Computed values

compound & case & theory & remark & Co 2p3/2 CLS relative to the substrate component [eV] \\
\hline
bare Co(0001) & surface Co atom (bonded to 9 Co, and to W of the adsorbate; 0.1 Å below the adsorbate-free surface's top heavy atom) beside reacted WOCl4 (split into Cl3OW (on Co) and Cl (on Co)), coverage 1.19 per nm² & RPBE ΔSCF on r2SCAN+rVV10 geometries & its lab check passed, but had no case like this; other products may be lower; about the mean of a spin-split line & 0.18 \\